First-principles data

* ordered Mg0.5Cd0.5Se (R-3m, #166): DFT-PBEsol mean atomic volume 21.4 A^3/atom